scheelite SrWO4 (space group I41/a, no. 88), (0 0 1) slab, 11.8 Å film / r2SCAN / surface formation energy 0.54 J m-2
phenacite-type Ge3N4, (0001) slab, 6.2 Å film / HSE06@PBE / ionization potential 7.07 eV
Y2Te2Se, Sb substitutional on Te in a sheet, 1 in 14 / HSE03 (remark: doubtful) / ionization potential 5.71 eV
LiO (space group P-62m, no. 189), neutral vacancy on the O sublattice (site 1 of 2), 36-atom cell, Li-rich / MACE-MPA-0 (machine-learned potential) / defect formation enthalpy ΔHf -2.18 eV
wurtzite CdSe (space group P63mc), (11-20) surface, 8.6 Å film / PBEsol / ionization potential 5.84 eV [expt.: CdSe (P63mc): ionisation energy = 6.65 eV]
wurtzite BAs, S substitutional on As, under -2% of biaxial strain in the (0001) plane, 1 in 18 / PBE / ΔE_sub 1.46 eV
GeSiO4 (space group C2221, no. 20), Ag substitutional on Si, 1 in 4 / PBEsol / average distance from the dopant site to its 4 nearest neighbors 1.950 angstrom / atomic volume change ΔΩ/Ω0 4.521 %
Mg4MnO5 (space group R-3m, no. 166), neutral vacancy on the O sublattice (site 3 of 3), 40-atom cell, from the pure elements / PBE / defect formation enthalpy ΔHf 6.62 eV
Ir, (0 0 1) slab, 17.3 Å film / PBEsol / ⟨dNN⟩ 2.675 angstrom / separation of the film's two opposite outermost atomic planes 15.16 angstrom / shortest interatomic contact 2.637 angstrom
Ru2Si (space group Pnma) / r2SCAN / V/N 13.0 A^3/atom
NaCl-type NaBr, Te substitutional on Br, 1 in 16 / AM05 / total spin moment per cell 1 μ_B / maximum local spin moment 0.403 μ_B
orthorhombic IrSi, (0 0 1) slab, 9.4 Å film / PBEsol / surface formation energy 2.49 J m-2